Calculated properties

Calculations on the (10-10) surface of Rb2LiTiCl6 in P-3m1 (12.1 Å film) with r2SCAN meta-GGA yield a surface energy σ of 0.12 J/m^2.
Calculations on the (11-20) face of Nb4AuSiC2 in P-6m2 (thickness t = 7.9 Å) with HSEsol (remark: doubtful: it includes the strain energy of another functional's geometry) yield a surface energy σ of 2.72 J/m^2.
Calculations on the (010) face of MoPt2SiGe2 in Pmc21 (thickness t = 9.3 Å) with HSE06 hybrid DFT (remark: doubtful: it includes the strain energy of another functional's geometry) yield a surface energy σ of 2.67 J/m^2.
Calculations on the (11-20) face of Sc3Zn2Ga in P-3m1 (thickness t = 4.7 Å) with BEEF-vdW (remark: doubtful: it includes the strain energy of another functional's geometry) yield a surface energy σ of 1.33 J/m^2.
Calculations on the (001) face of CsAu2F7 in C2/c (thickness t = 6.3 Å) with DFT (PBEsol) yield a surface energy σ of 0.07 J/m^2.
With TM, we obtain for the (100) face of AgAl3 in P4/nmm (thickness t = 10.1 Å) (remark: doubtful: it includes the strain energy of another functional's geometry) a surface energy σ of 1.30 J/m^2.
With DFT (PBEsol), we obtain for the (100) surface of rutile MgF2 in P42/mnm (13.9 Å film) a surface energy σ of 0.75 J/m^2.
With DFT (PBEsol), we obtain for the (100) face of Pd3Sn in I4/mmm (thickness t = 8.1 Å) a surface energy σ of 1.55 J/m^2.